Calculated properties

Task: estimate the r2SCAN+rVV10 result for a Cl atom (bonded to 3 Rh of the surface) of the adsorbed product of the step WCl5 → WCl4* + Cl* on clean Rh(111) (coverage 1.01 per nm²) (remark: the product may have lower forms).
Answer: minimum adsorbate–substrate bond length d(Cl–Rh) 2.43 Å, longest adsorbate–surface Cl–Rh bond 2.44 Å and vertical position with respect to the top non-H surface atom prior to adsorption 1.9 Å